- CdPSe3, sheet, in-plane εxx = εyy = +2%: PET-MAD-S 1.6+D3(BJ) (machine-learned potential) (remark: doubtful) lowest optical-branch frequency at the BZ center (negative for an imaginary mode) 21.70 1/cm
- trigonal Al8As4NSb3 (space group P3m1, No. 156): PET-OMat-S (machine-learned potential) lowest optical-branch frequency at the BZ center (negative for an imaginary mode) -145.8 1/cm
- tetragonal PbSSeZn (space group P4/mmm, No. 123): PBEsol lowest optical-branch frequency at the BZ center (negative for an imaginary mode) -129.2 1/cm
- GeSi3 (space group C2/m), at 2 GPa: PBEsol lowest optical-branch frequency at the BZ center (negative for an imaginary mode) 84.21 1/cm
- tetragonal NbPS4 (space group I-4, No. 82), biaxial ε∥ = +1%, (001) plane: PBEsol lowest optical-branch frequency at the BZ center (negative for an imaginary mode) 97.59 1/cm
- rhombohedral CNNaO (space group R3m, No. 160), +2.4% strain along [0001], no Poisson relaxation: PBE lowest optical-branch frequency at the BZ center (negative for an imaginary mode) 103.0 1/cm, average ε∞ 2.122, directionally averaged long-wavelength refractive index 1.457, extraordinary minus ordinary refractive index 0.251; vs experiment: unstrained CNNaO (F5_1 type, R3m): refractive index = 1.389 (at 589 nm, in the basal plane)
- tetragonal Cl2Li4Se2Sr (space group P4/mmm, No. 123): PET-MAD-S 1.6 (machine-learned potential) lowest optical-branch frequency at the BZ center (negative for an imaginary mode) 27.24 1/cm
- rhombohedral CdMg2Se4Zn (space group R-3m, No. 166): PBEsol lowest optical-branch frequency at the BZ center (negative for an imaginary mode) 41.95 1/cm
- tetragonal HfO6Pb2Sn (space group I4mm, No. 107), using the Pb2HfTiO6 cell parameters: PBEsol lowest optical-branch frequency at the BZ center (negative for an imaginary mode) -136.5 1/cm, average ε∞ 6.056, directionally averaged long-wavelength refractive index 2.461, extraordinary minus ordinary refractive index -0.064
- gamma-N5P3, biaxial ε∥ = -1.2%, (001) plane: PBEsol lowest optical-branch frequency at the BZ center (negative for an imaginary mode) 258.1 1/cm, average ε∞ 5.294, directionally averaged long-wavelength refractive index 2.301
- rhombohedral AlGaSb2 (space group R3m, No. 160), biaxial ε∥ = +2%, (0001) plane: PBEsol lowest optical-branch frequency at the BZ center (negative for an imaginary mode) 43.46 1/cm
- 4H-Ge (space group P63/mmc, No. 194), +2.25% biaxial (0001) strain at constant perpendicular cell length: LDA lowest optical-branch frequency at the BZ center (negative for an imaginary mode) 50.20 1/cm
- trigonal AlP2Sc (space group P3m1, No. 156), at a pressure of 2 GPa: PBE lowest optical-branch frequency at the BZ center (negative for an imaginary mode) 67.76 1/cm, average ε∞ 8.829, directionally averaged long-wavelength refractive index 2.971
- hexagonal In2SSe (space group P-6m2, No. 187): PBE+D3(BJ) lowest optical-branch frequency at the BZ center (negative for an imaginary mode) 21.75 1/cm
- B2 AlRu (space group Pm-3m, No. 221), biaxial ε∥ = +1.2%, (001) plane: PBEsol lowest optical-branch frequency at the BZ center (negative for an imaginary mode) 311.3 1/cm
- monoclinic Hf2NbSi4Ti (space group Pm, No. 6): SevenNet-0 (machine-learned potential) lowest optical-branch frequency at the BZ center (negative for an imaginary mode) 79.81 1/cm
- cubic BiLiPd2 (space group Fm-3m, No. 225): PET-OMAD-S (machine-learned potential) lowest optical-branch frequency at the BZ center (negative for an imaginary mode) 88.22 1/cm
- orthorhombic AgNO2 (space group Imm2, No. 44), +2.4% strain along [100], no Poisson relaxation: rVV10 lowest optical-branch frequency at the BZ center (negative for an imaginary mode) 52.34 1/cm
- trigonal C2MoNZr2 (space group P3m1, No. 156): PET-OMAD-S (machine-learned potential) lowest optical-branch frequency at the BZ center (negative for an imaginary mode) 127.5 1/cm
- cubic Se3TeZn4 (space group P-43m, No. 215): PET-OMat-S+D3(BJ) (machine-learned potential) lowest optical-branch frequency at the BZ center (negative for an imaginary mode) 59.38 1/cm
- tetragonal HfO4Zr (space group P-4m2, No. 115), biaxial ε∥ = +1%, (001) plane: PET-MAD-S 1.6 (machine-learned potential) lowest optical-branch frequency at the BZ center (negative for an imaginary mode) 35.19 1/cm
- PtTe2, sheet, +2% biaxial strain in its plane: revPBE lowest optical-branch frequency at the BZ center (negative for an imaginary mode) 120.4 1/cm
- MoSi2-type CuHf2, biaxial ε∥ = -1.6%, (001) plane: r2SCAN (remark: doubtful: differences from other cells or methods may come from unequal k-meshes, smearings or other settings) lowest optical-branch frequency at the BZ center (negative for an imaginary mode) 126.4 1/cm
- Bi2S3 (space group R-3m): PBE+D3(BJ) lowest optical-branch frequency at the BZ center (negative for an imaginary mode) 43.23 1/cm